compound & symmetry & case & functional & result \\
\hline
Ge₃MoZr₄ & I4/mcm & (112) face & r2SCAN meta-GGA & specific surface energy 1.95 J m⁻² \\
Co₂₄Mn₅ & I4̄3m & - & r2SCAN meta-GGA & largest local moment 3.70 μB; net magnetization 2.20 T; abs(P(E_F)) 69 %; ferromagnetic stabilization energy relative to the lowest competing magnetic order 23 meV per magnetic atom \\